DFT results

1. B2 MgAg (Pm-3m), uniaxial strain ∥ [110]: +3%: DFT (PBE) lowest zone-centre optic mode frequency (negative when imaginary) 179.7 1/cm
2. ordered Ge1.5SnSi0.5N4 (Pm), uniaxial strain ∥ [100]: +1%: PET-OMat-S (machine-learned potential) average volume per atom 13.8 Å3/atom